Computed values

We ran a mean-field microkinetic model on optB88-vdW//rev-vdW-DF2 (worse than guessing on published processes) on thermally activated atomic layer deposition of CoSi2 on the Si termination of CoSi2(111) by alternating exposure to Co[MeC(NiPr)2]2 and then Si3H8 (doses: 10 Pa for 2 s then 100 Pa for 10 s, with 5 s purges, iPr-amd: N,N'-diisopropylacetamidinate) (remark: this model missed its lab check; growth from the precursor alone may be false; the precursor already loosens a ligand as it lands; the model has no sink for the precursor's carbon, so any that stays limits growth; saturation is unsure, as dense layers rebuild the surface; self-limited growth, with solid Si3N4 favoured; growth that counts as self-limited may still rise with the dose) and found that its net growth per cycle (GPC) of Co at 400 °C is 7.7 atoms/nm² and its net growth per cycle (GPC) of Si at 400 °C is 15 atoms/nm².
When interstitial O in a stack of amorphous HfO2 between TiN(001) electrodes (1.9 Å from the electrode's outer plane at interface 2, 8.6×10¹³ per cm²) is calculated with GGA-PBEsol (remark: one site in one model; the defect moves or rebonds away from this site), the number of electrons the electrode gains from the defect, from Bader analysis is -0.77 and the Bader charge of the O atom is -1.24 e.